First-principles data

| Formula | Symmetry | System | Theory | Remark | Result | experiment |
|---|---|---|---|---|---|---|
| β-gallium sesquioxide(100) surface | - | slab thickness = 6.1 Å | HSE06@PBE | - | calculated bandgap energy 3.69 eV | bulk Ga2O3 (β, C2/m): optical gap = 4.7 eV (single crystal, (100) face, UV transmission) |
| orthorhombic MgHf<sub>2</sub>O<sub>5</sub> | Cmcm, #63 | - | r2SCAN | - | average volume per atom 13.1 A^3/atom | - |
| rhombohedral Co<sub>3</sub>InSnS<sub>2</sub> | R-3m, #166 | Sb<sub>Sn</sub>, 1-in-4 replacement | SevenNet-0 (machine-learned potential) | - | energy of substitution 0.17 eV | - |
| trigonal Hg<sub>3</sub>Zn<sub>2</sub>CdS<sub>3</sub>Se<sub>3</sub>(10-10) surface | P31m, #157 | slab thickness = 6.2 Å | PBEsol | - | γ<sub>surf</sub> 0.28 J/m2 | - |
| trigonal PtAuSn<sub>2</sub>(11-20) surface | P-3m1, #164 | slab thickness = 4.3 Å | PBE | - | ⟨d<sub>NN</sub>⟩ 2.712 angstrom; distance between the top and bottom atomic planes of the slab 2.968 angstrom; smallest interatomic separation 2.686 angstrom | - |
| hexagonal WVSe<sub>2</sub>Te<sub>2</sub> | P-6m2, #187 | I<sub>Te</sub>, 1-in-8 replacement | r2SCAN | doubtful: it includes the strain energy of another functional's geometry | energy of substitution 0.09 eV | - |
| cubic manganese monotelluride (MnTe) | Fm-3m, #225 | (110) facet, slab thickness = 5.9 Å | PBEsol | not the ground state | ⟨d<sub>NN</sub>⟩ 2.725 angstrom; distance between the top and bottom atomic planes of the slab 3.925 angstrom; smallest interatomic separation 2.667 angstrom | - |
| rhombohedral Ru<sub>2</sub>N(11-20) surface | R-3m, #166 | slab thickness = 4.1 Å | WC | doubtful: it includes the strain energy of another functional's geometry | γ<sub>surf</sub> 2.21 J/m2 | - |